DFT-PBEsol gives rhombohedral Hf6Zn7 [R-3m] a bulk elastic modulus of 121 GPa.
PET-OMAD-S (machine-learned potential) gives tetragonal Sc5Ir4Pd [P4/mmm] a bulk elastic modulus of 150 GPa.
PET-OMat-S (machine-learned potential) predicts that orthorhombic Ti2Ni3Si4 [Cmce] has a bulk elastic modulus of 176 GPa.
SevenNet-l3i5+D3(BJ) (machine-learned potential) gives InGaAlTe3 [Cm] a bulk elastic modulus of 20 GPa.
DFT-PBEsol gives monoclinic Hf2V2C3 [C2/m] a bulk elastic modulus of 216 GPa.
PET-OMat-S (machine-learned potential) gives monoclinic MnFeCo4Ni8 [Cm] a bulk elastic modulus of 159 GPa.
PET-OMat-S+D3(BJ) (machine-learned potential) gives triclinic Pt2I3Br2Cl [P1] a bulk elastic modulus of 21 GPa.
SevenNet-l3i5 (machine-learned potential) predicts that cubic NbMnRuIr [F-43m] has a bulk elastic modulus of 241 GPa.
DFT-PBEsol predicts that tetragonal Hf2Pd3Ag [P4mm] has a bulk elastic modulus of 169 GPa.
PET-OMAD-S (machine-learned potential) predicts that monoclinic CaPtGe [P21/c] has a bulk elastic modulus of 66 GPa.
DFT-PBEsol gives tetragonal CsRbH2Cl4 [I422] a bulk elastic modulus of 13 GPa.
DFT-PBEsol gives NaLaTl2I6 [R3] a bulk elastic modulus of 14 GPa.
DFT-PBEsol gives monoclinic Pd6ZnIn5 [C2/m] (remark: doubtful: it relaxed to a cell whose proportions differ from the given one's by over 8%) a bulk elastic modulus of 142 GPa.
BEEF-vdW predicts that tetragonal IrRh5Pt4 [P4/mmm] has a bulk elastic modulus of 238 GPa.
MACE-MPA-0 (machine-learned potential) predicts that tetragonal CuAu3Li16 [I4/m] has a bulk elastic modulus of 26 GPa.
PET-MAD-S 1.6 (machine-learned potential) gives monoclinic Sc3Au2Ga4 [C2/m] a bulk elastic modulus of 93 GPa.